CH3C(CH3)C(CH3)CH3* → CH3C(CH2)C(CH3)CH3* + H* on Ru(10-11) by optB88-vdW//rev-vdW-DF2 (remark: the same calculation in rev-vdW-DF2 missed its lab check) → reaction barrier measured from the adsorbed reactant 0.35 eV, Ea,app (from the gas-phase reactant) -1.11 eV
dissociation step *CH3C → *CH3 + *C on the (111) facet of Mo by optB88-vdW//rev-vdW-DF2 (remark: the same calculation in rev-vdW-DF2 missed its lab check) → reaction barrier measured from the adsorbed reactant 1.04 eV